Computed values

HfTe (P4/nmm, no. 129) / r²SCAN+D4 / enthalpy of formation -0.79 eV per atom
AlZnRb2As2I (I-4m2, no. 119) / r²SCANh / magnetization M 0.00 μB/atom
Hf2Mg3N4 (R-3m, no. 166), wavelength: 633, thickness: 10 / PBEsol, from the optical spectrum / free-carrier plasma energy 3.32 eV
nickel orthotellurate (R3, no. 146), double counting: following, bands: r2scan, kelvin: 600, wavelength: 633 / r²SCAN+DMFT at 600 K with no U on the anions, paramagnetic, at long wavelengths / static electronic refractive index (DFT+DMFT) 2.06